LiAlW$_2$N$_4$ [#164]; r²SCAN; ε$_∞$ (r2SCAN): 11.44
HgNbTe$_2$ [#187]; r2SCAN+rVV10; D$_{calc}$: 7.98 g/cm³; ΔE vs. competing phases: 42 meV/atom; cohesive energy (E$_{coh}$): 3.50 eV per atom; N(E$_F$): 0.28 per eV per atom
GaPO$_4$ [#20]; r²SCAN; formation energy: -2.31 eV per atom [measured: GaPO4 (trigonal, P3121): formation enthalpy = -1413 kJ/mol, or -2.441 eV/atom]
Ba$_2$RhSbO$_6$ [#225], element: Sb; r2SCAN, harmonic; lowest Γ-point optical phonon frequency (r2SCAN, negative if imaginary): -104 cm^-1; r2SCAN frequency of the highest-lying Γ phonon before the LO-TO correction: 727 cm^-1; r2SCAN frequency of the softest cell-doubling mode (imaginary shown as negative): -30 cm^-1; largest-magnitude imaginary frequency in the r2SCAN phonon spectrum (shown as negative, 0 if none): -104 cm^-1; highest r2SCAN phonon frequency: 734 cm^-1
SrLa$_3$Si$_4$ [#38]; r²SCAN; formation energy: -0.72 eV per atom
La$_3$Cu$_4$P$_4$O$_2$ [#139]; r²SCAN; majority-minus-minority spin polarisation of the current: 0.0 %; minimum plasma frequency over all directions: 0.97 eV; intraband plasma frequency maximised over crystal directions: 3.22 eV; ρλ product: 33.5 10⁻¹⁶ Ω m²; best-axis ρλ product: 24.4 10⁻¹⁶ Ω m²; worst-axis ρλ product: 132.9 10⁻¹⁶ Ω m²
K$_2$(ClF$_4$)(HF$_2$) [#2]; HSE06, of the electrons alone, at long wavelengths; birefringence: 0.159; real part of the refractive index: 1.374
Rb$_2$AgAuBr$_6$ [#12]; HSE; calculated E$_g$: 0.82 eV
LaBiPo [#129]; HSE; calculated E$_g$: 0.00 eV
NaSrP [#189]; HSE; formation energy: -0.90 eV per atom
KTlF$_2$ [#123]; HSE; calculated minimum direct band gap: 3.81 eV
Cu$_2$ZnI$_2$Cl$_4$ [#3]; r2SCAN+rVV10 with independent particles and HSE06's gap, at long wavelengths; zero-frequency birefringence at the independent-particle level: 5.446; zero-frequency IPA refractive index n(0): 4.43